First-principles data

## YAl3N4 in Cm, Mg on Y's site, an ordered alloy
r²SCAN with HSE06 band edges results
remark: the host's gap may be too narrow; this method missed its lab check
charge-state transition level (0/+1) referenced to the VBM: 0.58 eV
charge-state transition level (0/+1) under the CBM: 3.13 eV
charge-state transition level (-1/0) referenced to the VBM: 1.19 eV
charge-state transition level (-1/0) under the CBM: 2.52 eV

## one O2 molecule on free-standing pristine graphene
HSE06-D3(BJ) on r²SCAN+rVV10 geometries results
remark: r2SCAN+rVV10 missed its lab check on the few such cases measured
physisorption energy (negative if bound): -0.089 eV

## a-InGaZnO (In:Ga:Zn = 2:1:3), O atom (neighbours Zn at 1.93 Å (which has 4 O), Ga at 1.96 Å (6 O), In at 2.16 Å (4 O), Ga at 2.24 Å (5 O); 4.01 Å from the defect) at an O vacancy holding one H (charge 0; as H on metal; the missing O was bonded to 2 In, 1 Ga and 1 Zn; nearest metals Zn at 2.1 Å, In at 2.2 Å, In at 2.2 Å, Ga at 2.2 Å and Zn at 3.4 Å)
HSE06 on r²SCAN geometries results
remark: not checked against measurements; a learned potential made the glass; this form is never the stable one in HSE06
¹⁷O isotropic hyperfine coupling constant: -25.0 MHz
principal value of A(¹⁷O) with the smallest magnitude: -8.4 MHz
¹⁷O HFC tensor principal value of intermediate magnitude: -8.5 MHz
largest-magnitude ¹⁷O A-tensor principal component: -58.2 MHz

## Al-doped polar orthorhombic (Pca2_1) ZrO2 with Al on 6.25% of cation sites, compensating vacancies on 1.56% and uncompensated vacancies on 1.56% of the O sites, no applied stress, one quasirandom Zr30Al2O62 supercell, single-domain homogeneous reversal by way of the T phase (P4_2/nmc)
r²SCAN+rVV10 results
remark: this method missed its lab check; real films switch at far lower fields
intrinsic coercive field for forward switching, from the steepest slope of the energy path: 10.4 MV/cm
intrinsic switching field from the maximum slope of the energy path, backward: 4.1 MV/cm

## monoclinic indium gallium zinc oxide in P2/m, Al-vacancy pair (AlGa–VGa), Ga and Zn ordered in rows, charge -2, spin 1/2, about Cs symmetry, nucleus: Ga with 4 O at 1.80 to 1.94 Å, 4.09 Å from the atom with the most spin, mean of 2 alike
PBEsol on HSE06 geometries results
⁶⁹Ga nuclear quadrupole coupling eQV_zz/h: -28.9 MHz
site spin magnetisation (Voronoi-cell integration): 0.000 electrons

## hexagonal gallium(III) nitride, Ga-site P (PGa), N_defect = 1e20 cm^-3, charge state +2, free-carrier scattering omitted
HSE06 (partly with r²SCAN force constants) + T-matrix and Boltzmann transport results
remark: the same calculation in r2SCAN missed its lab check on dopants that give free carriers; the defect's scattering is probably a little low
mode-averaged phonon-defect scattering rate at 1 THz with only the interatomic force constants (IFCs) perturbed: 0.0092 ns⁻¹
mode-averaged phonon-defect scattering rate at 1.5 THz with only the interatomic force constants (IFCs) perturbed: 0.055 ns⁻¹
mode-averaged phonon-defect scattering rate at 2 THz with only the interatomic force constants (IFCs) perturbed: 0.22 ns⁻¹
mode-averaged phonon-defect scattering rate at 3 THz with only the interatomic force constants (IFCs) perturbed: 1.8 ns⁻¹
mode-averaged phonon-defect scattering rate at 4 THz with only the interatomic force constants (IFCs) perturbed: 12 ns⁻¹
mode-averaged phonon-defect scattering rate at 6 THz with only the interatomic force constants (IFCs) perturbed: 65 ns⁻¹

## Ru in P63/mmc, adsorbed atomic H on the (0001) surface, unreconstructed, with the B step (close-packed, with a triangular microfacet), on the vicinal (01-19) surface with terraces 10.5 Å wide on average, between A and B steps in turn, one H per 8.1 Å of step, with H in the terrace's middle, in an hcp hollow, bonded to 3 Ru of the terrace
DFT-PBEsol results
remark: not checked against measurements
E − E(most stable terrace site): 0.08 eV

## Ag in place of one Co atom 0.1 Å below the Co/Si-terminated CoSi(100) surface
r²SCAN+rVV10 on rescaled rev-vdW-DF2 geometries results
remark: the same calculation in rev-vdW-DF2 missed its lab check on pure metals; the slab may have a lower magnetic state
segregation energy E_seg with respect to the same type of site at a depth of 4.3 Å (negative if this site is favoured): -2.40 eV